Calculated properties

SiC₃ (space group R3m, rhombohedral), +1.5% biaxial strain in the (0001) plane by GFN1-xTB (tight binding) → mean atomic volume 8.5 Å^3/atom
TiTa3Co8 (space group P3m1) by MACE-MPA-0 (machine-learned potential) (remark: without LO-TO splitting) → highest Γ-point phonon frequency 327 cm-1
In₂GaAlN₄ (space group Cm, monoclinic), +1.5% uniaxial strain along [100] by GW (G0W0@PBE) → calculated VBM–CBM gap 1.19 eV
YSb2BN4 (space group Cm), at 6 GPa by PBEsol → mean atomic volume 12.8 Å^3/atom
VNiTa₂Si₂ (space group Amm2, orthorhombic), at 6 GPa by PBE → mean atomic volume 14.0 Å^3/atom
Cu₃TeS₃Cl (space group R3m, rhombohedral), -1.6% biaxial strain in the (0001) plane by PBE → out-of-plane strain ε⊥ for the (0001) orientation 1.175 %
HfV (space group R3̄m, rhombohedral) by PBEsol → mean atomic volume 17.5 Å^3/atom
YSc2N3 (space group P-3m1), +2% uniaxial strain along [0001] by PBEsol → mean atomic volume 12.3 Å^3/atom
YNi₂Si₂ (space group I4/mmm, tetragonal) by PBE → near-Fermi-level density of states (DOS, window half-width ≈ 0.2 eV) 0.613 states/eV per atom
marcasite-type nickel diarsenide, +2.4% uniaxial strain along [010] by PBEsol → near-Fermi-level density of states (DOS, window half-width ≈ 0.2 eV) 0.417 states/eV per atom, total energy per atom referenced to zero strain 6.297 meV/atom, uniaxial stress σ (positive in tension) 5.135 GPa
RuNi (space group R3̄m, rhombohedral) by AM05 → calculated VBM–CBM gap 0.00 eV
CaCl₂ (calcium chloride) (space group R3̄m, rhombohedral) by HSE06 → calculated direct gap Eg,dir 6.880 eV [experiment: CaCl2 (Pnnm): band gap = 10.5 eV (single crystal, XPS and quantum yield)]